Calculated properties

crystal, space group, theory, remark, result
ScAlSi, Cmcm, r²SCAN, -, adhesion work on the Cu(001) surface (r2SCAN meta-GGA) 2.24 J/m^2
Ibam SiSe2(010) on F-43m AlAs(110), -, r2SCAN+rVV10 with HSE06 band edges, -, VBO (film − the substrate) -0.557 eV; CBO (film − the substrate) 0.120 eV
Mg(0001) [P6_3/mmc]/YCo5(0001) [P6/mmm] interface, -, r2SCAN+rVV10, -, interface separation energy 2.92 J/m^2; shortest interfacial contact distance 2.60 Å; Φ(film) − Φ(substrate) -0.618 eV
Nb(110) [Im-3m]/BaZnF4(010) [Cmc2_1] interface, -, r2SCAN+rVV10 with HSE06 band edges, this method failed a lab check: a barrier's change between two metals on one substrate, ΦBn 0.705 eV; ΦBp 6.46 eV
La2O2Se(0001) [P-3m1]/Ge(111) [Fd-3m] interface, -, r2SCAN+rVV10, -, interface separation energy 0.355 J/m^2; shortest interfacial contact distance 1.88 Å; interface dipole (ID) -2.06 eV
LiO(11-20) [P6_3/mmc]/CdSe(110) [F-43m] interface, -, r2SCAN+rVV10, -, interface separation energy 0.605 J/m^2; shortest interfacial contact distance 2.30 Å; interface dipole (ID) -1.20 eV
CoPt(100) [P4/mmm]/Cu2SiSe3(010) [Cc] interface, -, r2SCAN+rVV10, this method failed a lab check: work of separation, interface separation energy 2.36 J/m^2
"WN(10-10) [P-6m2]/YSi2(10-10) [P6/mmm] interface, lattice match 2", -, r2SCAN+rVV10, -, interface separation energy 1.02 J/m^2; shortest interfacial contact distance 1.85 Å; Φ(film) − Φ(substrate) 0.468 eV
InGaZnO4(11-20) [R3m] covered by ZnPdF6(01-12) [R-3], -, r2SCAN+rVV10 with HSE06 band edges, -, VBO (film − the substrate) -2.56 eV; CBO (film − the substrate) -1.65 eV
GaBe2CuS4, I-4, r²SCAN, -, bulk modulus B 93 GPa
ThRh3(110) [Pm-3m]/CsBr(110) [Pm-3m] interface, -, r2SCAN+rVV10, this method failed a lab check: work of separation, interface separation energy 0.875 J/m^2
Si(110) [Fd-3m] covered by Na2Se(110) [Fm-3m], -, r2SCAN+rVV10 with HSE06 band edges, -, VBO (film − the substrate) -2.04 eV; CBO (film − the substrate) -0.207 eV
MoO3(100) [Pnma]/MoTe2(0001) [P6_3/mmc] interface, -, r2SCAN+rVV10, -, interface separation energy 0.215 J/m^2; shortest interfacial contact distance 3.25 Å; interface dipole (ID) 1.23 eV
"Pm-3m YMg(100) on Fm-3m BaO(100), fit 2", -, r2SCAN+rVV10, -, shortest interfacial contact distance 2.16 Å; interface dipole (ID) 2.21 eV
SrTe(100) [Fm-3m]/4H SiC(11-20) interface, -, r2SCAN+rVV10, -, interface separation energy 0.784 J/m^2; shortest interfacial contact distance 2.66 Å; interface dipole (ID) -1.06 eV
"Li(110) [Im-3m]/TaN(11-20) [P-62m] interface, lattice match 3", -, r2SCAN+rVV10, -, shortest interfacial contact distance 1.92 Å
a-Zr0.6Ti0.4O2/GaN interface, -, dielectric-dependent PBE0, a learned potential made the glass, computed Eg (insulator) 4.99 eV
PtP2(110) [Pa-3] covered by Bi2O2Se(103) [I4/mmm], -, r2SCAN+rVV10 with HSE06 band edges, -, VBO (film − the substrate) -0.618 eV; CBO (film − the substrate) -1.43 eV
Sr4As2O(001) [I4/mmm] covered by BaNiO3(11-20) [P6_3/mmc], -, r2SCAN+rVV10 with HSE06 band edges, -, VBO (film − the substrate) -2.48 eV; CBO (film − the substrate) -1.03 eV
"AgTaO3/La0.5Y0.5ScO3 heterostructure, strained to PbTiO3 (001)", -, a dielectric-dependent hybrid with spin–orbit coupling, this method failed a lab check: barrier for electrons, CBO (second layer − the first layer) 2.41 eV
GaGeO3, P2_1/c, HSE, -, computed direct band gap 3.87 eV; computed SOC-corrected band gap 3.77 eV
"GaAs(100) [F-43m] covered by SiSe2(110) [Ibam], lattice match 2", -, r2SCAN+rVV10 with HSE06 band edges, -, VBO (film − the substrate) -2.37 eV; CBO (film − the substrate) -1.02 eV
As2Te3(100) [C2/m]/YCuO2(10-10) [P6_3/mmc] interface, -, r2SCAN+rVV10, -, interface separation energy 0.339 J/m^2; shortest interfacial contact distance 2.81 Å; interface dipole (ID) -0.00665 eV
Amm2 BaTiO3(010) on P2/c GdTaO4(001), -, r2SCAN+rVV10, -, interface separation energy 1.68 J/m^2; shortest interfacial contact distance 1.98 Å; interface dipole (ID) -1.42 eV
In2Se3-down/phosphorene bilayer, -, r2SCAN+rVV10, -, Eb 15.1 meV/Å²; interface spacing 3.49 Å; interfacial dipole shift -0.0525 eV
Cu3Au(111) bonded to ThO2(111), -, r2SCAN+rVV10, this method failed a lab check: a work of adhesion's change between two substrates, work of interfacial separation per unit area 0.850 J/m^2; metal–substrate work of adhesion Wa (not exceeding 2σ_metal) 0.852 J/m^2; Young's contact angle 118 deg
Fm-3m Al(110) on Pnma GdGaO3(001), -, r2SCAN+rVV10 with HSE06 band edges, this method failed a lab check: a barrier's change between two metals on one substrate; 4f levels left out, ΦBn 2.26 eV; ΦBp 3.56 eV
CdSe(111)A [F-43m]/Bi4Te3(10-14) [R-3m] interface, -, r2SCAN+rVV10, -, interface separation energy 0.630 J/m^2; shortest interfacial contact distance 2.70 Å; interface dipole (ID) 0.411 eV
P-3m1 Mg3Sb2(0001) on P-3m1 Sm2O2Se(01-11), -, r2SCAN+rVV10, -, interface separation energy 0.851 J/m^2; shortest interfacial contact distance 1.98 Å; interface dipole (ID) 0.00205 eV
Pna21 ZnSiN2(100) on Pnma Ca2SiO4(110), -, r2SCAN+rVV10, -, interface separation energy 1.44 J/m^2; shortest interfacial contact distance 1.66 Å; interface dipole (ID) 4.55 eV
SrH2(100) [Pnma]/GaAs(110) [F-43m] interface, -, r2SCAN+rVV10, -, interface separation energy 1.26 J/m^2; shortest interfacial contact distance 1.64 Å; interface dipole (ID) -1.52 eV
PtSb(10-11) [P6_3/mmc]/YF3(010) [Pnma] interface, -, r2SCAN+rVV10 with HSE06 band edges, this method failed a lab check: a barrier's change between two metals on one substrate, ΦBn 4.20 eV; ΦBp 6.11 eV